Computed values

1. entrance-channel complex of the gas-phase CH3C(O)OH + c-(OSiH2OSiH2OSiH2) → CH3C(O)OSiH2OSiH2OSiH2OH reaction, singlet; second reactant: a molecular model of a siloxane ring of three Si; surface modeled: silica: ωB97X-D3(BJ) ΔS(298 K, 1 bar) relative to separated reactants -158.2 J/(mol K), Hirshfeld charge of the first reactant fragment 0.06 e
2. pre-reaction complex of the gas-phase oxidative addition MoCl4 + CH3OH → MoH(CH3O)Cl4, spin multiplicity 3: ωB97X-D3(BJ) ΔS(298 K, 1 bar) relative to separated reactants -145.3 J/(mol K), Hirshfeld charge of the first reactant fragment -0.19 e, spin density summed over the first reactant's atoms 1.96
3. exit-channel complex of the protolysis Ni(CH2CHCH2)2(g) + CH3OH(g) → Ni(CH2CHCH2)(CH3O)(g) + CH3CHCH2(g), singlet spin state: ωB97X-D3(BJ) ΔS(298 K, 1 bar) relative to separated reactants -146.4 J/(mol K), Hirshfeld charge of the first reactant fragment 0.27 e
4. reactant-side complex of the vapor-phase reaction between MoO2Br2 and HOSiH2OSiH2OH that produces MoO(OSiH2OSiH2OH)(OH)Br2, singlet; second reactant: a molecular model of a pair of neighbouring silanols; surface modeled: silica: ωB97X-D3(BJ) ΔS(298 K, 1 bar) relative to separated reactants -183.1 J/(mol K), r_Mo–O (extra reactant–reactant bond) 2.39 angstrom, Mayer bond order (MBO) of the additional Mo–O bond linking the reactants 0.21, Hirshfeld charge of the first reactant fragment -0.03 e
5. gas-phase adduct of ZrCl4 with CH3OH preceding protonolysis to Zr(CH3O)Cl3 and HCl, singlet spin state: ωB97X-D3(BJ) ΔS(298 K, 1 bar) relative to separated reactants -137.7 J/(mol K), Hirshfeld charge of the first reactant fragment -0.23 e
6. exit-channel complex of the protolysis Pt(CH2CHCH2)2(g) + CH3OH(g) → Pt(CH2CHCH2)(CH3O)(g) + CH3CHCH2(g), singlet spin state: ωB97X-D3(BJ) ΔS(298 K, 1 bar) relative to separated reactants -149.3 J/(mol K), Hirshfeld charge of the first reactant fragment 0.30 e
7. reactant complex of the gas-phase reaction Ru(chd)(CO)2 + Si(OH)(NH2)3 → RuH(OSi(NH2)3)(chd)(CO)2, singlet; second reactant: a molecular model of a silanol on nitride; surface modeled: silicon nitride; chd: 1,3-cyclohexadiene: ωB97X-D3(BJ) ΔS(298 K, 1 bar) relative to separated reactants -204.2 J/(mol K), r_Ru–N (extra reactant–reactant bond) 2.26 angstrom, Mayer bond order (MBO) of the additional Ru–N bond linking the reactants 0.37, Hirshfeld charge of the first reactant fragment -0.13 e
8. product complex of the gas-phase silylation IrCp(CO)2 + SiH4 → Ir(SiH3)(CO)2 + CpH, singlet spin state: ωB97X-D3(BJ) ΔS(298 K, 1 bar) relative to separated reactants -147.5 J/(mol K), Hirshfeld charge of the first reactant fragment 0.09 e
9. intermediate formed en route from Rh(CH2CHCH2)(CO)2 and SiH4 to Rh(SiH3)(CO)2 and CH3CHCH2 in the gas phase, singlet, with only the breaking Rh–C and forming Rh–Si bonds present among the reacting bonds: ωB97X-D3(BJ) ΔS(298 K, 1 bar) relative to separated reactants -141.6 J/(mol K), r_Rh–H (extra reactant–reactant bond) 1.58 angstrom, Mayer bond order (MBO) of the additional Rh–H bond linking the reactants 0.77, Hirshfeld charge of the first reactant fragment 0.22 e
10. entrance-channel complex of the gas-phase Si(OCH3)3(CH2CH2CH3) + HOSiH2OSiH2OH → Si(OCH3)2(CH2CH2CH3)(OSiH2OSiH2OH) + CH3OH reaction, singlet; path: proton relay through the neighboring OH; second reactant: a molecular model of a pair of neighbouring silanols; surface modeled: silica: ωB97X-D3(BJ) ΔS(298 K, 1 bar) relative to separated reactants -190.6 J/(mol K), Hirshfeld charge of the first reactant fragment 0.20 e
11. product-side complex on the gas-phase ligand-exchange pathway from HfI4 + Si2H6 to HfHI3 + SiH3SiH2I, singlet spin state: ωB97X-D3(BJ) ΔS(298 K, 1 bar) relative to separated reactants -159.6 J/(mol K), d(Hf–Si) of the shorter extra bond linking the two reactants 2.90 angstrom, Hf–Si Mayer bond order (shorter extra bond linking the reactants) 0.31, length of the longer additional bond between the reactants (Hf-Si) 2.98 angstrom, Hf-Si Mayer bond index for the longer of the additional bonds between the reactant fragments 0.24, d(Hf–H) of the shorter extra bond linking the two reactants 2.18 angstrom
12. reactant complex of the gas-phase reaction Ru(cyclo[CHCHCHCHN])(EtCp) + Si(OH)(NH2)3 → Ru(cyclo[CHCHCHCHN])(OSi(NH2)3) + EtCpH, singlet; second reactant: a molecular model of a silanol on nitride; surface modeled: silicon nitride; EtCpH: 1-ethylcyclopentadiene: ωB97X-D3(BJ) ΔS(298 K, 1 bar) relative to separated reactants -180.9 J/(mol K), Hirshfeld charge of the first reactant fragment 0.08 e
13. reactant complex of the gas-phase reaction Hf(CH3O)3Cp + SiF(OH)(OSiH3)2 → Hf(OSiF(OSiH3)2)(CH3O)3 + CpH, singlet; second reactant: a molecular model of a silanol beside a fluoride; surface modeled: silica: ωB97X-D3(BJ) ΔS(298 K, 1 bar) relative to separated reactants -273.2 J/(mol K), r_Hf–O (extra reactant–reactant bond) 2.26 angstrom, Mayer bond order (MBO) of the additional Hf–O bond linking the reactants 0.31, r_O–Si (extra reactant–reactant bond) 1.92 angstrom, Mayer bond order (MBO) of the additional O–Si bond linking the reactants 0.56, Hirshfeld charge of the first reactant fragment 0.24 e
14. pre-reaction complex of the gas-phase protolysis RhCl(CO)2 + HN(CH3)2 → Rh(N(CH3)2)(CO)2 + HCl, singlet spin state: ωB97X-D3(BJ) ΔS(298 K, 1 bar) relative to separated reactants -176.5 J/(mol K), Hirshfeld charge of the first reactant fragment -0.24 e
15. pre-reaction adduct of MoO2Br2 and SiH(NH2)3 on the gas-phase pathway to MoH(O)(OSi(NH2)3)Br2, singlet; second reactant: a molecular model of a hydride on nitride; surface modeled: silicon nitride: ωB97X-D3(BJ) ΔS(298 K, 1 bar) relative to separated reactants -181.3 J/(mol K), r_Mo–N (extra reactant–reactant bond) 2.26 angstrom, Mayer bond order (MBO) of the additional Mo–N bond linking the reactants 0.49, Hirshfeld charge of the first reactant fragment -0.25 e
16. intermediate in the gas-phase formation of TaHCl4 and AlH2Cl from TaCl5 and AlH3 via ligand exchange, singlet, both breaking and forming bonds present: ωB97X-D3(BJ) ΔS(298 K, 1 bar) relative to separated reactants -143.6 J/(mol K), r_Ta–Al (extra reactant–reactant bond) 3.08 angstrom, Mayer bond order (MBO) of the additional Ta–Al bond linking the reactants 0.20, Hirshfeld charge of the first reactant fragment 0.06 e
17. the reactant complex of the gas-phase protolysis ScBr3 + HI → ScBr2I + HBr, singlet: ωB97X-D3(BJ) ΔS(298 K, 1 bar) relative to separated reactants -123.1 J/(mol K), Hirshfeld charge of the first reactant fragment -0.32 e
18. product-side complex on the gas-phase ligand-exchange pathway from TaF5 + Zn(C2H5)2 to Ta(C2H5)F4 + Zn(C2H5)F, singlet spin state: ωB97X-D3(BJ) ΔS(298 K, 1 bar) relative to separated reactants -163.0 J/(mol K), d(F–Zn) of the shorter extra bond linking the two reactants 2.11 angstrom, F–Zn Mayer bond order (shorter extra bond linking the reactants) 0.24, length of the longer additional bond between the reactants (F-Zn) 2.21 angstrom, F-Zn Mayer bond index for the longer of the additional bonds between the reactant fragments 0.18, Hirshfeld charge of the first reactant fragment -0.26 e
19. intermediate in the gas-phase oxidative addition of HI to Ni(PF3)3 to give NiHI(PF3)3, singlet, both breaking and forming bonds present: ωB97X-D3(BJ) ΔS(298 K, 1 bar) relative to separated reactants -145.8 J/(mol K), Hirshfeld charge of the first reactant fragment 0.02 e
20. reactant complex of the gas-phase abstraction CuI + H → Cu + HI, 2S+1 = 2: ωB97X-D3(BJ) ΔS(298 K, 1 bar) relative to separated reactants -82.2 J/(mol K), r_Cu–H (extra reactant–reactant bond) 1.50 angstrom, Mayer bond order (MBO) of the additional Cu–H bond linking the reactants 0.85, Hirshfeld charge of the first reactant fragment 0.13 e, spin density summed over the first reactant's atoms 0.76
21. the reactant complex of the gas-phase abstraction PtCl2(CO)2 + SiCl3 → PtCl(CO)2 + SiCl4, doublet: ωB97X-D3(BJ) ΔS(298 K, 1 bar) relative to separated reactants -167.6 J/(mol K), r_Pt–Si (extra reactant–reactant bond) 2.33 angstrom, Mayer bond order (MBO) of the additional Pt–Si bond linking the reactants 0.82, Hirshfeld charge of the first reactant fragment 0.10 e, spin density summed over the first reactant's atoms 0.93
22. the reactant complex of the gas-phase ligand exchange MoOCl4 + AlH3 → MoH(O)Cl3 + AlH2Cl, singlet: ωB97X-D3(BJ) ΔS(298 K, 1 bar) relative to separated reactants -149.7 J/(mol K), r_Mo–Al (extra reactant–reactant bond) 2.79 angstrom, Mayer bond order (MBO) of the additional Mo–Al bond linking the reactants 0.27, r_O–Al (extra reactant–reactant bond) 1.87 angstrom, Mayer bond order (MBO) of the additional O–Al bond linking the reactants 0.60, Hirshfeld charge of the first reactant fragment -0.03 e
23. intermediate complex in the gas-phase insertion reaction of RhCl3 with SiH2 forming Rh(SiH2Cl)Cl2, singlet, both breaking and forming bonds present: ωB97X-D3(BJ) (remark: a ground state's spin is unsure) ΔS(298 K, 1 bar) relative to separated reactants -155.3 J/(mol K)
24. the reactant complex of the gas-phase protolysis GaF3 + HCl → GaClF2 + HF, singlet: ωB97X-D3(BJ) ΔS(298 K, 1 bar) relative to separated reactants -109.6 J/(mol K), Hirshfeld charge of the first reactant fragment -0.27 e